| compound | symmetry | theory | shear modulus [GPa] | Young's modulus (Y) [GPa] |
|---|---|---|---|---|
| RbLiMgS2 | I-4m2, #119 | r²SCAN | 17 | 42 |
| CaNiGa2 | Cmcm | r²SCAN | 39 | 97 |
| Ag2CdSiTe3Se | P1, #1 | r2SCAN+rVV10 | 13 | 36 |
| CaP | P-62m | r2SCAN+rVV10 | 37 | 92 |
| NaYZrS4 | P2/m, #10 | r²SCAN | 24 | 59 |
| Zr2V2C3 | C2/m | r²SCAN | 135 | 332 |
| Hf3Cu4 | I4/mmm, #139 | r²SCAN | 60 | 157 |
| YSb3S6 | P21/m | r²SCAN | 17 | 42 |
| Ca2AlVO5 | Ima2, #46 | r²SCAN | 76 | 195 |
| V5P2N | Pbam, #55 | r²SCAN | 127 | 322 |
| BaTe2 | I4/mcm, #140 | r²SCAN | 17 | 43 |
| Mo2FeB2 | P4/mbm, #127 | r²SCAN | 188 | 463 |
| GeV2O6 | P42/mnm, #136 | r2SCAN+U | 141 | 358 |
| Ti6SiN4 | Cmcm | r²SCAN | 133 | 332 |
| Fe2Co3Ga | P-3m1 | r²SCAN | 113 | 286 |
| HfVF6 | Fm-3m | r2SCAN+U | 35 | 93 |